Computed values

C4O2Se4 (space group P21/c), at 3 GPa; HSE06+D3; density: 3.939 g/cc; mean nearest-neighbour (NN) spacing: 1.497 angstrom; minimum distance from O to its nearest neighbors: 1.205 angstrom; distance from O to its farthest first-shell neighbor: 1.205 angstrom; relative volume variation: -18.31 %